Calculated properties

At the level of a mean-field microkinetic model on rev-vdW-DF2 (worse than guessing on published processes), thermal ALD of Pt on Pt(111) from PtF6, then HI, then H2 (doses: 10 Pa for 2 s then 100 Pa for 10 s then 100 Pa for 10 s, with 5 s purges) (remark: this model missed its lab check; the precursor may go on decomposing, so the real window may end far lower; the film may be impure; by-products leave only because the model's crowding weakens their binding; near this end, the outcome rests on a by-product's vapour pressure, which is very unsure) shows an ALD window lower temperature limit, 50–400 °C scan of 50 °C.